Computed values

Task: estimate the r2SCAN+rVV10 result for TiNb2CN2 (space group P3m1, #156) (remark: doubtful: the cells may be in different spin or electronic states, so their differences needn't come from the stated change).
Answer: density of states within about 0.2 eV of the Fermi level 0.436 states/eV per atom

Q: What does PET-OMat-S (machine-learned potential) give for NiCuAl2 (space group R3m, #160) (remark: without LO-TO splitting)?
A: The top optical phonon is 371 cm⁻¹.